Computed values

rSCAN run on Mn2CoGa in F-43m, +2.4% biaxial strain in the (001) plane finished: density of states within about 0.2 eV of the Fermi level = 0.267 states/eV per atom, mean Fermi velocity = 6.266 10⁵ m/s, spin polarisation near the Fermi level = 59.39 %, largest spin moment on one atom = 3.618 μB, energy relative to the unstrained cell = 3.378 meV/atom, mean in-plane stress, positive in tension = 2.033 GPa
PBEsol run on K₂CuBr in Cmcm, orthorhombic (remark: without LO-TO splitting) finished: top optical phonon = 244 cm⁻¹
r²SCAN run on MgCd2Se3 in Cmc21, +2% biaxial strain in the (001) plane finished: volume = 28.6 Å³ per atom
HSE06 run on SrPtSi3 in I4mm, at 5 GPa finished: volume = 17.6 Å³ per atom
optB88-vdW run on W₂GaC in P6₃/mmc, hexagonal finished: density of states within about 0.2 eV of the Fermi level = 0.557 states/eV per atom
PBEsol run on TiMnRhSn in F4̄3m, cubic, on the lattice of TiMnRhGe (remark: without LO-TO splitting) finished: top optical phonon = 300 cm⁻¹
PET-OMAD-S (machine-learned potential) run on KTaO₃ in R3̄, rhombohedral finished: shear modulus (Hill average) = 32.37 GPa, Young's modulus (Hill average) = 84.85 GPa, energy relative to the Pm-3m structure = 48.71 meV/atom, Poisson's ratio (Hill average) = 0.311, longitudinal speed of sound in a polycrystal = 4.470 km/s, transverse speed of sound in a polycrystal = 2.343 km/s [experimental value: KTaO3 (Pm-3m): shear modulus 124 GPa, Young's modulus 316 GPa, Poisson's ratio 0.27]
PBEsol run on YAuSi in P6̄2m, hexagonal (remark: without LO-TO splitting) finished: top optical phonon = 304 cm⁻¹